Computed values

Hg3MgS2Se2 in R3m, biaxial ε∥ = +1%, (0001) plane by r2SCAN → energy relative to the unstrained cell 1.450 meV/atom, mean in-plane stress, positive in tension 0.886 GPa
CdInLiSe3 in Cm, +3% (010) biaxial strain, out-of-plane dimension fixed by r2SCAN → energy relative to the unstrained cell 12.09 meV/atom, mean in-plane stress, positive in tension 2.220 GPa